DFT results

When interstitial N in wurtzite AlN (space group P63mc) (charge 0, spin 1/2, about Cs symmetry, nucleus: Al with 4 N at 1.83 to 1.88 Å, 1.83 Å from the atom with the most spin) is calculated with HSE06, the e²qQ/h of ²⁷Al is 8.96 MHz, the electric field gradient asymmetry parameter is 0.16, the net spin within the atom's Voronoi cell is -0.003 electrons, the net s-electron spin within the atom's projector augmented-wave sphere is -0.003 electrons, the p-orbital spin population in the atom's PAW sphere is -0.005 electrons and the d-orbital spin population in the atom's PAW sphere is 0.002 electrons.
When interstitial Al in alpha-Al2O3 (space group R-3c) (charge +2, spin 1/2, about C3 symmetry, nucleus: Al with 3 O at 1.77 Å and 1 Al at 2.25 Å, with the most spin) is calculated with HSE06 (remark: this charge is never the stable one), the e²qQ/h of ²⁷Al is -17.6 MHz, the electric field gradient asymmetry parameter is 0.00, the net spin within the atom's Voronoi cell is 0.344 electrons, the net s-electron spin within the atom's projector augmented-wave sphere is 0.139 electrons, the p-orbital spin population in the atom's PAW sphere is 0.117 electrons and the d-orbital spin population in the atom's PAW sphere is 0.017 electrons.